DFT results

## InCu₂Ba (R3̄m)
HISS+SOC results
theoretical bandgap: 0.0 eV

## AlZn₂PtY₄ (R3̄m)
DFT-PBEsol results
elastic stiffness c33: 153.4 GPa
elastic stiffness c44: 37.26 GPa
VRH Poisson's ratio: 0.293
polycrystalline longitudinal elastic wave velocity vl: 4.358 km/s
polycrystalline transverse sound velocity: 2.357 km/s
Debye characteristic temperature from elastic data: 281.1 K

## Ga₄Cu₂YCa (Amm2)
SevenNet-0 (machine-learned potential) results
minimum optical phonon frequency ω_min at the Γ point (imaginary modes negative): 69.93 cm^-1

## double perovskite barium calcium tungstate (Fm3̄m), (110) face, slab thickness = 11.8 Å
DFT (LDA) results
CBM depth below vacuum: 2.7 eV

## RhCo₃As₄P₄ (P1)
DFT-r2SCAN results
strong-absorption onset (α = 10 μm⁻¹): 1.131 eV
reflectivity at 589 nm: 48.39 %
real refractive index (589 nm): 5.046
k at 589 nm: 1.599
real refractive index (193 nm): 1.514
k at 193 nm: 2.591

## Hg₂CuBS₄ (I4̄), Al incorporated on the Hg sublattice (site 1 of 2), 1 in every 8 substituted
r²SCAN+D3(BJ)-ATM results
ΔE_sub: -1.4 eV

## ZrHgS2 (R-3m), (11-20) surface, 7.2 Å film
GW (G0W0@r²SCAN) results
theoretical smallest valence-to-conduction band gap at the same k-point: 2.906 eV

## Co6GaAl5 (Cmmm)
MACE-MPA-0 (machine-learned potential) results
bulk modulus B0: 189 GPa